Simulation summary

| Formula | Case | Theory | Remark | Result |
|---|---|---|---|---|
| amorphous In-Ga mixed oxide with a molar In-to-Ga ratio of 1:5 | Ga atom (bonded to 5 O; 3.53 Å from the defect) at interstitial H (charge -1; as H on metal; nearest metals Ga at 1.9 Å, In at 1.9 Å, Ga at 3.0 Å, Ga at 3.2 Å and Ga at 3.5 Å) | HSE06 on r2SCAN geometries | such values missed their lab check; a learned potential made the glass; usually not the lowest form at this charge; the sign means little, as η is near 1 | quadrupole coupling C_Q of ⁷¹Ga -14.3 MHz |
| amorphous Ga2O3 | Ga atom (neighbours O at 1.83, 1.86 and 1.87 Å; H at 1.63 Å; nearest metal Ga at 3.09 Å; 1.63 Å from the defect) at interstitial H (charge -1; as H on metal; nearest metals Ga at 1.6 Å, Ga at 1.8 Å, Ga at 3.3 Å, Ga at 3.3 Å and Ga at 3.4 Å) | HSE06 on r2SCAN geometries | such values missed their lab check; a learned potential made the glass; usually not the lowest form at this charge | quadrupole coupling C_Q of ⁷¹Ga 14.8 MHz; field-gradient asymmetry η 0.45 |
| amorphous In-Ga mixed oxide with a molar In-to-Ga ratio of 2:1 | Ga atom (bonded to 4 O; 3.17 Å from the defect) at interstitial H (charge -1; as H on metal; nearest metals Ga at 1.6 Å, In at 2.5 Å, In at 2.8 Å, In at 3.0 Å and Ga at 3.2 Å) | HSE06 on r2SCAN geometries | such values missed their lab check; a learned potential made the glass; usually not the lowest form at this charge | quadrupole coupling C_Q of ⁷¹Ga 27.6 MHz |
| amorphous Ga-Zn mixed oxide with a molar Ga-to-Zn ratio of 2:1 | Ga atom (bonded to 4 O; 3.62 Å from the defect) at an O vacancy (charge 0; the missing O was bonded to 2 Ga and 1 Zn; nearest metals Ga at 1.6 Å, Zn at 1.8 Å, Ga at 2.3 Å, Ga at 2.5 Å and Zn at 3.4 Å) | HSE06 on r2SCAN geometries | such values missed their lab check; a learned potential made the glass | quadrupole coupling C_Q of ⁷¹Ga 21.9 MHz |